Calculated properties

oxygen vacancy in amorphous In–Ga–Zn–O (In:Ga:Zn = 3:2:1), EF = EC, 32 sampled sites capable of trapping electrons by DFT-HSE06 (remark: a learned potential made the glass; not checked against measurements) -> fraction of sites with stable charge state 0 9 %